DFT results

compound, symmetry, case, method, remark, result
Mn3Pd3Au2, Pmmm, -, r²SCAN, -, main component V_zz of the EFG tensor at Au 8.52 ×10²¹ V/m²; Au quadrupolar asymmetry parameter η_Q 0.69; magnitude of the Au quadrupole coupling constant 113 MHz; highest ν_NQR(Au) 60.7 MHz
V2IrC, P63/mmc, -, r²SCAN, -, magnitude of the Ir quadrupole coupling constant 282 MHz; highest ν_NQR(Ir) 141 MHz
Ca2Pt2Si, C2/c, -, r²SCAN, -, fraction of daylight transmitted by a 10-nm-thick film 32 %
amorphous Sc0.7Ba0.3O0.82N0.35/AlGaAs2 insulator-semiconductor interface, -, -, r²SCAN, a learned potential made the glass; this method failed its lab check, mass density of the insulator 4.219 g/cm3; optical dielectric constant of the insulator 4.472
ZrAl3-type MnPd3, -, -, r2SCAN+SOC, -, orbital magnetic moment of manganese with spins along c 0.013 μB; orbital magnetic moment of manganese with spins along the a axis 0.014 μB
Fe2RhPt2, C2/m, -, r2SCAN+SOC, -, orbital magnetic moment of iron with spins along the b axis 0.076 μB; orbital magnetic moment of rhodium with spins along the b axis 0.039 μB; orbital magnetic moment of platinum with spins along the b axis 0.086 μB; Fe orbital moment for magnetization along [1 0 0.41] 0.093 μB; Rh orbital moment for magnetization along [1 0 0.41] 0.039 μB; Pt orbital moment for magnetization along [1 0 0.41] 0.096 μB
Ag6Mo10O33, P-1, "vanadium-for-Mo substitution, 2i site, fractional coordinates 0.18, -0.0, 0.68, in equilibrium with the competing phases the host would decompose into", r2SCAN with HSE06 band edges, further charges may be stable, formation energy (E_F = E_g/2) 0.67 eV
LaYPtCu, Amm2, -, r²SCAN, -, main component V_zz of the EFG tensor at Pt -27.9 ×10²¹ V/m²; Pt quadrupolar asymmetry parameter η_Q 0.21
CuMn2F9, C2/m, -, r²SCAN, -, T_ord (mean field) 371 K; asymptotic Curie temperature 371 K; bandwidth of the spin-wave dispersion 99 meV; spin-wave stiffness 300 meV Å²; exchange stiffness parameter 4.4 pJ/m
Y4Mg3Fe, P4/mmm, -, r²SCAN, -, Fermi-level density of states 0.90 per eV per atom; bare linear specific-heat coefficient γ_b 17.04 mJ/(mol K²)
LaSeS, I4/mmm, -, r²SCAN, -, fraction of daylight transmitted by a 10-nm-thick film 70 %
BaAgAuBi2, P21/m, -, r2SCAN+rVV10, -, main component V_zz of the EFG tensor at Au 7.66 ×10²¹ V/m²; Au quadrupolar asymmetry parameter η_Q 0.14; magnitude of the Au quadrupole coupling constant 101 MHz; highest ν_NQR(Au) 50.8 MHz